| Formula | Space group | Case | experiment | Theory | Remark | Result |
|---|---|---|---|---|---|---|
| YSiF7 | P21 | - | - | r2SCAN | - | refractive index with the optical electric field at polar angle 58° from the z-axis and azimuthal angle 180° from the x-axis 1.446; refractive index for light polarized along the b axis 1.448; refractive index with the optical electric field at polar angle 32° from the z-axis and azimuthal angle 0° from the x-axis 1.458 |
| Li2BeH4 | P21/c | - | - | r2SCAN | without LO-TO splitting | highest phonon wavenumber at q = 0 (without LO–TO splitting) 1798 cm-1 |
| olivine-type Tm2ZnS4 | - | - | - | r2SCAN | - | Tm rms displacement from equilibrium along a, ⟨u_a²⟩^(1/2), at 298 K 0.091 Å; b-axis RMS displacement of Tm at 298 K 0.089 Å; root mean square atomic displacement (Tm, ∥ c, 298 K) 0.094 Å; Zn rms displacement from equilibrium along a, ⟨u_a²⟩^(1/2), at 298 K 0.120 Å; b-axis RMS displacement of Zn at 298 K 0.119 Å; root mean square atomic displacement (Zn, ∥ c, 298 K) 0.086 Å |
| Rb4Al2S5 | Pna21 | - | - | r2SCAN and r2SCAN+rVV10 | - | total (electronic + ionic) dielectric constant 8 |
| příbramite (copper antimony diselenide) | Pnma | - | - | r2SCAN+rVV10 | - | F_vib(50 K) 22 meV/atom; F_vib(100 K) 16 meV/atom; F_vib(200 K) -10 meV/atom; F_vib(298 K) -48 meV/atom; F_vib(600 K) -207 meV/atom; F_vib(1000 K) -477 meV/atom |
| GeTeSe | P21/m | at 600 K | - | r2SCAN+rVV10 | - | κL along a 0.41 W/(m K); lattice thermal conductivity along the b axis 1.4 W/(m K); κL along c 0.45 W/(m K) |
| Pd(AsF6)2 | P-1 | - | - | r2SCAN+rVV10 and HSE06 | - | max. polar LO freq. 786 cm-1 |
| YSc2In3Se6 | C2/m | conduction electrons | - | r2SCAN with spin–orbit coupling | The undoped crystal's own electrons and holes change the coefficient by 10 μV/K or more up to 10¹⁹ per cm³ at 600 K and up to 10²⁰ at 900 K, and the second set's often at heavier doping and lower temperature too. Those values, of which some even have their sign reversed, hang on the gap, and on giving electrons and holes the same relaxation time. r2SCAN usually makes a gap too narrow | Seebeck coefficient at 600 K and a carrier concentration of 1e+18 cm⁻³ 21 uV/K; Seebeck coefficient at 600 K and a carrier concentration of 1e+19 cm⁻³ -493 uV/K; Seebeck coefficient at 600 K and a carrier concentration of 1e+20 cm⁻³ -334 uV/K; Seebeck coefficient at 600 K and a carrier concentration of 1e+21 cm⁻³ -146 uV/K |
| Y3ScO6 | Cmc21 | at 600 K | - | r2SCAN | - | κL along a 2.4 W/(m K); lattice thermal conductivity along the b axis 2.3 W/(m K); κL along c 3.1 W/(m K) |
| LaBi5O9 | Cm | - | - | r2SCAN+rVV10 | - | dNN(Bi–O) 2.05 Å; dNN(La–O) 2.47 Å |
| pre-perovskite PbTiO3 | I4/m | - | PbTiO3 (P4mm): electronic permittivity 7 (300 K); PbTiO3 (tetragonal, P4mm): refractive index 2.75 (at 589 nm) | r2SCAN | - | high-frequency relative permittivity 5.31; lattice contribution to the static dielectric constant 39.8; refractive index n 2.30; birefringence magnitude 0.029; normal-incidence reflectivity from ε∞ 0.156; electronic polarizability 10.4 Å³ per formula unit |
| AgMg2InSe4 | I-42m | conduction electrons | - | HSE06 with spin–orbit coupling | - | Seebeck coefficient at 900 K and a carrier concentration of 1e+18 cm⁻³ -418 uV/K; Seebeck coefficient at 900 K and a carrier concentration of 1e+19 cm⁻³ -227 uV/K; Seebeck coefficient at 900 K and a carrier concentration of 1e+20 cm⁻³ -82 uV/K |
| tetragonal pentatantalum trisilicide | - | - | - | r2SCAN | - | Tc using a Morel–Anderson pseudopotential μ* of 0.10 1.2 K; Tc using a Morel–Anderson pseudopotential μ* of 0.16 0.23 K |
| Ba4Ir6O19 | I23 | - | - | r2SCAN | may be too low, without LO-TO splitting | phonon cut-off frequency ν_max 704 cm-1 |
| SrLu2O4 | Fd-3m | - | - | r2SCAN | - | wavenumber ν̃ of the most intense IR line 270 cm-1; highest infrared intensity among the vibrational modes 3272 km/mol; total IR intensity 4852 km/mol; max. polar LO freq. 557 cm-1 |
| BeSnN2 | I-42d | - | - | r2SCAN | signs depend on the cell's orientation | ionic part of the EO coefficient r41 1.36 pm/V; ionic part of the EO coefficient r63 1.04 pm/V |
| CuBe2 | Fd-3m | conduction electrons | - | r2SCAN with spin–orbit coupling | The undoped crystal's own electrons and holes change the coefficient by 10 μV/K or more up to 10²¹ per cm³ at 300 K, up to 10²¹ at 600 K and up to 10²¹ at 900 K, and the second set's often at heavier doping and lower temperature too. Those values hang on the overlap, and on giving electrons and holes the same relaxation time. r2SCAN can close a real gap | Seebeck coefficient at 600 K and a carrier concentration of 1e+18 cm⁻³ -1 uV/K; Seebeck coefficient at 600 K and a carrier concentration of 1e+19 cm⁻³ -1 uV/K; Seebeck coefficient at 600 K and a carrier concentration of 1e+20 cm⁻³ -1 uV/K; Seebeck coefficient at 600 K and a carrier concentration of 1e+21 cm⁻³ -2 uV/K |
| Mg3(BO3)F3 | P63/m | at 600 K | - | r2SCAN | - | median vg of heat-carrying phonons along the κ_max direction 3.0 km/s; median τph (heat carriers, highest-κ direction) 2.3 ps |
| Mg4MnSe5 | I-4 | - | - | r2SCAN+rVV10 | - | isochoric specific heat capacity (298 K) 0.421 J/(g K) |
| C6H16O4SSn | P-1 | conduction electrons | - | r2SCAN with spin–orbit coupling | - | Seebeck coefficient at room temperature and a carrier concentration of 1e+18 cm⁻³ -480 uV/K; Seebeck coefficient at room temperature and a carrier concentration of 1e+19 cm⁻³ -285 uV/K; Seebeck coefficient at room temperature and a carrier concentration of 1e+20 cm⁻³ -115 uV/K; Seebeck coefficient at room temperature and a carrier concentration of 1e+21 cm⁻³ -20 uV/K |
| ordered Hg0.5Zn0.5Te | Pmn21 | - | - | r2SCAN with spin–orbit coupling | The undoped crystal's own electrons and holes change the coefficient by 10 μV/K or more up to 10¹⁸ per cm³ at 600 K and up to 10¹⁹ at 900 K, and the second set's often at heavier doping and lower temperature too. Those values, of which some even have their sign reversed, hang on the gap, and on giving electrons and holes the same relaxation time. r2SCAN usually makes a gap too narrow. HSE06 gives these bands a gap of 0.72 eV | electrical conductivity per relaxation time σ/τ of the undoped material at room temperature 0.0012 ×10¹⁸ per Ω m s; electrical conductivity per relaxation time σ/τ of the undoped material at 600 K 0.085 ×10¹⁸ per Ω m s; electrical conductivity per relaxation time σ/τ of the undoped material at 900 K 0.43 ×10¹⁸ per Ω m s |
| ordered CaZr0.5Ti0.5SiO5 | P-1 | free holes | - | r2SCAN with spin–orbit coupling | - | peak thermoelectric power factor per relaxation time at room temperature 13 ×10¹⁰ W/(m K² s); peak thermoelectric power factor per relaxation time at 600 K 25 ×10¹⁰ W/(m K² s); peak thermoelectric power factor per relaxation time at 900 K 28 ×10¹⁰ W/(m K² s) |
| HgBeTe2 | Cm | - | - | r2SCAN with spin–orbit coupling | The undoped crystal's own electrons and holes change the coefficient by 10 μV/K or more up to 10¹⁸ per cm³ at 900 K, and the second set's often at heavier doping and lower temperature too. Those values hang on the gap, and on giving electrons and holes the same relaxation time. r2SCAN usually makes a gap too narrow. HSE06 gives these bands a gap of 1.37 eV | intrinsic carrier concentration at 600 K 2e+15 cm^-3; intrinsic carrier concentration at 900 K 1.2e+17 cm^-3 |
| CaHf(BO3)2 | R-3 | - | - | r2SCAN | - | one-dimensional r.m.s. amplitude of vibration of calcium atoms at 298 K 0.084 Å; one-dimensional r.m.s. amplitude of vibration of hafnium atoms at 298 K 0.066 Å; one-dimensional r.m.s. amplitude of vibration of boron atoms at 298 K 0.074 Å; one-dimensional r.m.s. amplitude of vibration of oxygen atoms at 298 K 0.086 Å |